Simulation summary

Within r2SCAN+rVV10, an aluminum-on-germanium substitution (next to 4 Sn) in SnGe2 (No. 156) (1 in every 16 substituted) (remark: doubtful: it includes the strain energy of another functional's geometry) is found to have a substitution energy E_sub of 0.51 eV.